DFT results

compound & space group & system & method & mean ε_trans [%] \\
\hline
rhombohedral elemental bismuth & - & +1.5% strain applied along the [11̄00] axis & PBEsol & -0.525 \\
ordered Cd₀.₅Zn₀.₅Se₀.₅Te₀.₅ & P3m1 & +1.6% strain applied along the [112̄0] axis & PBEsol & -0.531 \\
α-trisilicon tetranitride & P31c & -1% strain applied along the [0001] axis & PBEsol & 0.232 \\
cobalt iridium silicide (CoIr₂Si₆) & P3̄m1 & +2% strain applied along the [11̄00] axis & PBE & -0.747 \\